DFT results

Within r2SCAN+rVV10 with PBEsol's Born charges and ε∞, Ga/P co-substituted anatase TiO₂ with 1 Ga and 1 P on the Ti sublattice per 8 f.u. (lowest-energy configuration found, relaxed to zero stress, space group P1, parent anatase axes with a ≤ b, single domain at 0 K and constant strain) (remark: this method missed its lab check) is found to have an effective dielectric constant along the b axis over a ±1 MV/cm field range of 34.8, an induced polarization along b at 1 MV/cm (stiffer sense) of 2.98 μC cm⁻², a charged energy density for a b-axis field of 1 MV/cm with the dielectrically stiffer polarity of 1.49 J/cm³, a field-induced polarization at 1 MV/cm along b in the softer sense of 3.01 μC cm⁻² and an ESD at 1 MV/cm along b (softer bias polarity) of 1.50 J/cm³.